Ga2LuAlO6 [R3], +2% uniaxial strain along [0001], other dimensions held by DFT-PBE -> hole mass (harmonic mean over directions) 2.148 m_e, energy relative to the unstrained cell 3.060 meV/atom, uniaxial stress, positive in tension 4.925 GPa